Within transition-state theory on HSE06-D3(BJ)//r2SCAN+rVV10, the reaction Mo(PhEt)2 → Mo(PhEt)* + PhEt (with further changes of bonds; Mo(PhEt)2 = bis(ethylbenzene)molybdenum) on dried amorphous SiO2, with strained, exposed Si and 1.4 free OH per nm² (1.45 nm² cell, gas at 10 Pa) (remark: r2SCAN+rVV10 missed its lab check on sticking probabilities; a lower path may exist; a spin crossing wasn't calculated; one patch of a glass that a learned potential made; other bonds change too; the path was followed in a higher electronic state; the saddle may be that of another motion; the slab has a lower form) is found to have a log10 of net reaction events per site per second at 150 °C, disregarding competing reactions of -4.7, a log10 of net reaction events per site per second at 250 °C, disregarding competing reactions of -4.1, a log10 of net reaction events per site per second at 350 °C, disregarding competing reactions of -3.6 and a log10 of net reaction events per site per second at 450 °C, disregarding competing reactions of -3.2.
Within transition-state theory on rev-vdW-DF2//r2SCAN+rVV10, the reaction O-H* + WOCl4 → O-WOCl3* + HCl at a full inhibitor layer of aniline (bound by aniline + OH* → C6H6N* + H2O; 4.5 per nm²) on amorphous Al2O3 with 7.2 OH per nm² (1.11 nm² cell, gas at 10 Pa) (remark: not checked against measurements; from a constrained structure, not a true saddle; its electronic state is in doubt; one patch of a glass that a learned potential made; the final products' energy is unknown; the slab has a lower form; with estimated vibrations) is found to have a log10 of net reaction events per site per second at 250 °C, disregarding competing reactions of -37.7, a log10 of net reaction events per site per second at 400 °C, disregarding competing reactions of -29.4 and a log10 of net reaction events per site per second at 550 °C, disregarding competing reactions of -24.2.
Within transition-state theory on rev-vdW-DF2//r2SCAN+rVV10, the reaction [C4H9S]* + Hf(MeCp)2Me2 → Me* + [C4H9S]Hf(MeCp)2Me (Hf(MeCp)2Me2 = dimethylbis(methylcyclopentadienyl)hafnium) at a full inhibitor layer of butanethiol (bound by BuSH → C4H9S* + ½ H2; 5.7 per nm²) on bare ruthenium(0001) (A = 1.57 nm², P = 10 Pa) (remark: not checked against measurements; a structure isn't fully relaxed; an inhibitor lifts off the surface, over an unknown barrier; from a constrained structure, not a true saddle; the final products' energy is unknown; with estimated vibrations) is found to have a log10 of net reaction events per site per second at 150 °C, disregarding competing reactions of -39.6, a log10 of net reaction events per site per second at 250 °C, disregarding competing reactions of -32.7 and a log10 of net reaction events per site per second at 350 °C, disregarding competing reactions of -27.9.
The reaction Ru(tmm)(CO)3 → Ru(tmm)(CO)2* + CO* (Ru(tmm)(CO)3 = tricarbonyl(trimethylenemethane)ruthenium) at a full inhibitor layer of (dimethylamino)trimethylsilane (bound by SiMe3(NMe2) → SiC4H12N* + CH3*; 1.1 per nm²) on bare WC(0001), W termination (A = 0.88 nm², P = 10 Pa) was studied in transition-state theory on r2SCAN+rVV10 (remark: not checked against measurements; the product can fall back, so it assumes a further step that takes 1 s; with estimated vibrations), where its log10 of net reaction events per site per second at 150 °C, disregarding competing reactions equals 3.0, its log10 of net reaction events per site per second at 250 °C, disregarding competing reactions equals 2.5 and its log10 of net reaction events per site per second at 350 °C, disregarding competing reactions equals 2.2.
Within transition-state theory on r2SCAN+rVV10, the reaction MoO2Cl2 → MoOCl2* + O* at a full inhibitor layer of ethanol (bound by EtOH → C2H5O* + ½ H2; 6.7 per nm²), less one molecule per cell, on bare W(110) (1.48 nm² cell, gas at 10 Pa) (remark: not checked against measurements; from a constrained structure, not a true saddle; other bonds change too; the adsorbed precursor is ionized, so this holds only at about one per cell; the reference layer relaxed to a lower form; the top may be a constrained point on the way into the layer; the top of the way in, as none of the reaction's own was located; with estimated vibrations) is found to have a log10 of net reaction events per site per second at 250 °C, disregarding competing reactions of 4.2, a log10 of net reaction events per site per second at 400 °C, disregarding competing reactions of 4.1 and a log10 of net reaction events per site per second at 550 °C, disregarding competing reactions of 4.0.
Within transition-state theory on r2SCAN+rVV10, the reaction Hf(NMe2)4 → HfC8H24N4(H)* (in which the surface's O-H bond parts, with what it took from the surface in brackets; Hf(NMe2)4 = tetrakis(dimethylamido)hafnium) at a full inhibitor layer of octylphosphonic acid (bound by OctPO3H2 + OH* → PC8H17O3* + H* + H2O; 5.0 per nm²), less one molecule per cell, on amorphous HfO$_2$ surface bearing 6.7 OH groups per nm² (A = 1.19 nm², P = 10 Pa) (remark: not checked against measurements; from a constrained structure, not a true saddle; one patch of a glass that a learned potential made; the final products' energy is unknown; the reference layer relaxed to a lower form; with estimated vibrations) is found to have a log10 of net reaction events per site per second at 150 °C, disregarding competing reactions of -40.3, a log10 of net reaction events per site per second at 250 °C, disregarding competing reactions of -33.6 and a log10 of net reaction events per site per second at 350 °C, disregarding competing reactions of -29.0.
Within transition-state theory on optB88-vdW//r2SCAN+rVV10, the reaction MoCl5 → MoCl4* + Cl* at a full inhibitor layer of phenol (bound by phenol → C6H5O* + ½ H2; 5.6 per nm²), less one molecule per cell, on clean (100)-oriented TiN surface (A = 1.78 nm², P = 10 Pa) (remark: not checked against measurements; each molecule is taken to wait as the bound ion; from a constrained structure, not a true saddle; its electronic state is in doubt; the adsorbed precursor is ionized, so this holds only at about one per cell; the top may be a constrained point on the way into the layer; with estimated vibrations) is found to have a log10 of net reaction events per site per second at 250 °C, disregarding competing reactions of -9.3, a log10 of net reaction events per site per second at 400 °C, disregarding competing reactions of -4.9 and a log10 of net reaction events per site per second at 550 °C, disregarding competing reactions of -3.9.
Within transition-state theory on ωB97M-V//r2SCAN+rVV10, the reaction N-H* + Ru(EtCp)2 → N-Ru(EtCp)* + EtCpH (Ru(EtCp)2 = bis(ethylcyclopentadienyl)ruthenium) at a full inhibitor layer of pinacolborane (bound by HBpin + H* → BC6H12O2* + H2; 1.7 per nm²), less one molecule per cell, on a-Si$_3$N$_4$ with 4.3 NH$_2$/nm² and 4.3 NH/nm² (A = 1.16 nm², P = 10 Pa) (remark: not checked against measurements; its edge-sharing tetrahedra may be unusually reactive; one patch of a glass that a learned potential made; the slab has a lower form; with estimated vibrations) is found to have a log10 of net reaction events per site per second at 150 °C, disregarding competing reactions of -20.8, a log10 of net reaction events per site per second at 250 °C, disregarding competing reactions of -16.5 and a log10 of net reaction events per site per second at 350 °C, disregarding competing reactions of -14.0.
The reaction HfCp(NMe2)3 → Hf(C5H5)(NMe2)2* + NMe2* (HfCp(NMe2)3 = (cyclopentadienyl)tris(dimethylamido)hafnium) at a full inhibitor layer of butanoic acid (bound by nPrCOOH → C4H7O2* + ½ H2; 6.1 per nm²), less one molecule per cell, on bare copper(111) (A = 1.48 nm², P = 10 Pa) was studied in transition-state theory on rev-vdW-DF2//r2SCAN+rVV10 (remark: not checked against measurements; a higher saddle may lie on the way; a surface atom is drawn up, over an unknown barrier; an unconfirmed saddle; the product can fall back, so it assumes a further step that takes 1 s; with estimated vibrations), where its log10 of net reaction events per site per second at 150 °C, disregarding competing reactions equals -48.1, its log10 of net reaction events per site per second at 250 °C, disregarding competing reactions equals -42.2 and its log10 of net reaction events per site per second at 350 °C, disregarding competing reactions equals -38.2.
The reaction HfCl4 → HfCl3* + Cl* at a full inhibitor layer of 3-hexyne (bound by hexyne + H* → C6H11*; 2.8 per nm²) on native cobalt oxide, modelled as wurtzite CoO(0001) with 5.7 bridging OH/nm² (A = 1.40 nm², P = 10 Pa) was studied in transition-state theory on optB88-vdW//r2SCAN+rVV10 (remark: not checked against measurements; from a constrained structure, not a true saddle; in the adsorbed product the ligand only bridges to the surface; the product can fall back, so it assumes a further step that takes 1 s; the top may be a constrained point on the way into the layer; the top of the way in, as none of the reaction's own was located; this method nearly closes the oxide's gap; with estimated vibrations), where its log10 of net reaction events per site per second at 150 °C, disregarding competing reactions equals -6.3, its log10 of net reaction events per site per second at 250 °C, disregarding competing reactions equals -7.6 and its log10 of net reaction events per site per second at 350 °C, disregarding competing reactions equals -8.4.
The reaction [C6H5N]H* + AlCl3 → [C6H5N]AlCl2* + HCl at a full inhibitor layer of aniline (bound by aniline → C6H6N* + ½ H2; 2.6 per nm²) on bare molybdenum(110) (A = 1.54 nm², P = 10 Pa) was studied in transition-state theory on r2SCAN+rVV10 (remark: not checked against measurements; from a constrained structure, not a true saddle; the products lie above the transition state; with estimated vibrations), where its log10 of net reaction events per site per second at 150 °C, disregarding competing reactions equals -13.9, its log10 of net reaction events per site per second at 250 °C, disregarding competing reactions equals -8.3 and its log10 of net reaction events per site per second at 350 °C, disregarding competing reactions equals -4.6.